{"formula": "Be2Cd3SSe4", "sg": "Imm2", "xc": "PBEsol", "lowest zone-center optical phonon frequency (negative if imaginary) [cm-1]": 39.85, "average ε∞": 6.867, "static refractive index n(0) averaged over directions": 2.620}
{"formula": "argentous fluoride", "sg": "P63/mmc, No. 194", "case": "+2.4% biaxial strain in the (0001) plane", "xc": "r2SCAN", "lowest zone-center optical phonon frequency (negative if imaginary) [cm-1]": 65.31}
{"formula": "Pt2Ge2TeS", "sg": "P21", "case": "at 5 GPa", "xc": "PBEsol", "lowest zone-center optical phonon frequency (negative if imaginary) [cm-1]": 91.36}
{"formula": "Pd9CdIn2", "sg": "P-3m1", "xc": "r2SCAN", "lowest zone-center optical phonon frequency (negative if imaginary) [cm-1]": 69.12}
{"formula": "BaCd2Pb3S6", "sg": "C2/m, No. 12", "xc": "r2SCAN", "lowest zone-center optical phonon frequency (negative if imaginary) [cm-1]": -57.13, "average ε∞": 8.914, "static refractive index n(0) averaged over directions": 2.986}
{"formula": "NiY2GeO6", "sg": "R-3", "xc": "HSE06", "lowest zone-center optical phonon frequency (negative if imaginary) [cm-1]": 76.81}
{"formula": "CsRbCd2P2", "sg": "P4mm, No. 99", "xc": "HSE06", "lowest zone-center optical phonon frequency (negative if imaginary) [cm-1]": 59.71}
{"formula": "Be2SSe", "sg": "P-4m2, No. 115", "case": "at 1.5 GPa", "xc": "r2SCAN", "lowest zone-center optical phonon frequency (negative if imaginary) [cm-1]": 192.1}